compound & symmetry & case & method & result \\
\hline
Co2 N1 Zn2 & P4/mmm & - & DFT (PBEsol) & density 8.06 g/cm³; energy above competing phases 191 meV/atom; states at Fermi level 0.61 per eV per atom \\
RhCuAs & Pnma & (001) surface & r2SCAN meta-GGA & work function 4.63 eV \\
La10 Na1 Ni2 O1 Ru8 Si8 & Amm2 & - & r2SCAN meta-GGA & density 6.46 g/cm³; energy above competing phases 41 meV/atom; cohesive energy 5.55 eV/atom; states at Fermi level 0.49 per eV per atom \\
Hf1 La2 Mn1 O24 W6 & P1 & - & r2SCAN meta-GGA & shear modulus 25 GPa; Young's modulus 64 GPa \\